PET-MAD-S 1.6 (machine-learned potential) predicts that ordered Ba₂CuSb₁.₅P₀.₅ in Cm, No. 8 has a bulk modulus of 35 GPa.
DFT-PBEsol predicts that HfInSn in Cmcm, No. 63 has a bulk modulus of 96 GPa.
DFT-HSE06 gives TaVCN in P3̄m1, No. 164 a bulk modulus of 323 GPa.
DFT-PBEsol gives Mg2Zn3CdSe4Te2 in Cm a bulk modulus of 49 GPa.
DFT-PBEsol gives Cd₃HgZn₂Te₆ in P3m1, No. 156 a bulk modulus of 43 GPa.
MACE-MPA-0 (machine-learned potential) predicts that Cs₂MgC₂O₆ in R3̄m, No. 166 has a bulk modulus of 22 GPa.
BEEF-vdW predicts that BeMgZn₂Te₄ in P4̄2m, No. 111 has a bulk modulus of 42 GPa.
PET-OMAD-S+D3(BJ) (machine-learned potential) gives Zn₃ScAlS₆ in R3m, No. 160 a bulk modulus of 76 GPa.
B3PW91 predicts that cubic perovskite barium metasilicate in Pm3̄m, No. 221 has a bulk modulus of 205 GPa.
DFT-HSE06 gives PdNiAuIn in Pmmm, No. 47 a bulk modulus of 152 GPa.
PET-OMat-S (machine-learned potential) predicts that Hg₅Zn₂Te₇ in I4̄m2, No. 119 has a bulk modulus of 35 GPa.
DFT-r2SCAN predicts that cadmium diarsenide (CdAs₂) in I4₁22, No. 98 has a bulk modulus of 45 GPa.
BEEF-vdW gives cubic antiperovskite Sr3SiO in Pm-3m a bulk modulus of 46 GPa.
MACE-MPA-0 (machine-learned potential) predicts that ordered Cs₂CdSe₀.₅S₁.₅ in Cm, No. 8 has a bulk modulus of 19 GPa.
PET-MAD-S 1.6+D3(BJ) (machine-learned potential) predicts that Rb₂Na₂HgP₂ in R3̄m, No. 166 has a bulk modulus of 19 GPa.
SevenNet-0 (machine-learned potential) predicts that SrMgAu₂Sn₂ in P3̄m1, No. 164 has a bulk modulus of 51 GPa.